DFT (LDA) gives a neutral In vacancy (next to 3 S and 3 Te) in In2GeSTe2 in P3m1 (24-atom cell) a N(E) within ~0.4 eV of E$_F$ of 0.309 states/eV per atom.